First-principles data

CuCo₂Al₃ (space group P4/mmm), on the lattice of AgCo2Al3
functional: WC
D(E) averaged from about 0.2 eV below to about 0.2 eV above E_F: 0.458 states/eV per atom

Na₂In₃Br₅ (space group C2/m)
functional: MACE-MPA-0 (machine-learned potential)
volume: 34 Å^3/atom

SrCaAu2As2 (space group Imm2)
functional: DFT-r2SCAN
volume: 24 Å^3/atom

SbSO₃F (space group P2₁/m)
functional: r²SCANh
computed band-gap energy: 4.7 eV